1. ZnSrAsF in No. 129: diffusion Monte Carlo on cohesion (with LDA's fixed nodes, against r2SCAN) cohesive energy correction ΔE_coh from diffusion quantum Monte Carlo -0.16 eV atom⁻¹
2. Ti₂ZrH₄ in No. 227: GGA-PBEsol cell volume per atom 9 Å3/atom
3. half-Heusler LiMgP in F-43m: a learned potential, quasi-harmonic to first order, on a structure that the potential relaxed and DFT didn't average linear thermal expansion coefficient at 300 K (machine-learning potential) 14.3 10⁻⁶/K, average coefficient of linear thermal expansion between 300 and 1000 K from a machine-learned interatomic potential 16.1 10⁻⁶/K, mean Grüneisen constant at 300 K using a machine-learned force field 1.23, thermal pressure coefficient at 300 K from a machine-learning potential 2.45 MPa/K, linear thermal expansion coefficient along the a axis at 300 K from a machine-learning potential 14.3 10⁻⁶/K, b-axis CTE at 300 K (ML potential) 14.3 10⁻⁶/K
4. Al₃Mn₄ in No. 139, no spin: r²SCAN ρ_calc 6.07 g cm⁻³, cohesive energy per atom 3.35 eV atom⁻¹, density of states at the Fermi energy 0.917 per eV per atom
5. Al₂CS in No. 166: diffusion Monte Carlo on cohesion (with LDA's fixed nodes, against r2SCAN) cohesive energy correction ΔE_coh from diffusion quantum Monte Carlo 0.00 eV atom⁻¹
6. GaHf₄N₂ in No. 63, (001) surface plane: r²SCAN E_surf 2.1 J/m^2
7. Bi₂La₂Ca in No. 127: r²SCAN ρ_calc 7.13 g cm⁻³, energy above the convex hull of competing phases 9 meV/atom, cohesive energy per atom 3.98 eV atom⁻¹, density of states at the Fermi energy 0.29 per eV per atom
8. MnCu₄Se₄ in No. 166: r²SCAN cell volume per atom 19 Å3/atom
9. AgCdInS3 in Cm, (51-2) surface: r2SCAN+rVV10 E_surf 0.6 J/m^2
10. Bi₂AgYS₅ in No. 12: HSE computed energy band gap 1.3 eV
11. Ba2MgH6 in P-3m1, (01-11) surface: r2SCAN+rVV10 E_surf 0.6 J/m^2
12. CaScSb in P4/nmm: r²SCAN (remark: the magnetic order is undecided) net magnetic moment μ 0.0 μB per atom
13. MoLaO₄ in No. 15, (010) surface plane: r²SCAN E_surf 0.7 J/m^2
14. Zr₄YN₄ in No. 12, (201) surface plane: r²SCAN WF 2.9 eV
15. Pt₅VTi₂ in No. 72: r²SCAN net magnetic moment μ 0.0 μB per atom
16. Ca₂Li₃SbO₆ in No. 12: HSE computed energy band gap 5.2 eV